Calculated properties

Mg14CoBi in P-6m2 was studied in r2SCAN (remark: metallic, and in good metals electrons carry most of the heat), where its bulk-to-shear modulus ratio equals 2.00, its longitudinal sound velocity v_L equals 4.94 km s⁻¹, its transverse wave speed c_T equals 2.71 km s⁻¹, its average acoustic velocity equals 3.02 km s⁻¹, its T_D equals 321 K and its κ_ph,min equals 0.74 W/m-K. rhombohedral Eu₂NH in No. 166 was studied in r2SCAN, where its Eu 5d PDOS at E_F (states/eV/Eu atom) equals 0.17, its Eu 4f PDOS at E_F (states/eV/Eu atom) equals 1.35, its N 2p PDOS at E_F (states/eV/N atom) equals 0.16 and its H 1s PDOS at E_F (states/eV/H atom) equals 0.012. cubic K₃AsSe₃ in No. 198 was studied in r2SCAN+rVV10, where its electron density-of-states effective mass equals 14 m_e, its effective density of states in the conduction band at 300 K equals 1.3e+21 per cm³, its energy separation to the next conduction band equals 0.00 eV, its effective mass of a hole (m*_h) equals 8.9 m_e, its m_h* (DOS) equals 12 m_e and its N_v at 300 K equals 1e+21 per cm³. Within r2SCAN+rVV10, monoclinic NiVSe₄ in No. 8 is found to have a G-modulus of 18.3 GPa, an E-modulus of 47.8 GPa, a Poisson's ratio (μ) of 0.31, a calculated density of 5.95 g/cc, a bulk modulus (K) of 36.9 GPa and a universal elastic anisotropy index of 2.9. Within r2SCAN+U, tetragonal Mg₁₄NiAlO₁₆ in No. 123 is found to have a m_e* of 0.37 m_e. Within r2SCAN+U, monoclinic Li₄CrAsO₆ in No. 5 is found to have a m_e* of 1.20 m_e. Within r2SCAN+rVV10, monoclinic C₂H₅NaO₆P₂Zn in No. 14 is found to have an energy spacing of the two uppermost valence bands of 0.00 eV. monoclinic Fe₂TiO₄ in No. 15 was studied in r2SCAN+U, where its Ti–O nearest-neighbor distance equals 1.95 angstrom and its Fe–O nearest-neighbor distance equals 2.00 angstrom. monoclinic LaAgZn₁₁ in No. 12 was studied in r2SCAN, where its perceptual lightness L* equals 88, its CIE a* equals -2, its CIE b* equals 0.00 and its C*_ab equals 2. orthorhombic TiRu₆Si₅ in No. 65 was studied in r2SCAN, where its free-carrier plasma frequency equals 2.58 eV, its Fermi-surface rms average of v_F equals 5.85 ×10⁵ m/s, its product of resistivity and mean free path equals 45.2 ×10⁻¹⁶ Ω m², its lowest plasma frequency ω_p equals 2.02 eV, its plasma frequency along the direction where it is highest equals 2.97 eV and its ρ_0λ along the best axis equals 36.6 ×10⁻¹⁶ Ω m². WCr4Al in F-43m was studied in r2SCAN, where its compression modulus equals 251 GPa. Within r2SCAN, NiCu2Zn9 in P-1 is found to have a reflectance at 450 nm of 67 %, a reflectance at 550 nm of 70 %, a reflectance at 633 nm of 70 % and a reflectance at 650 nm of 70 %.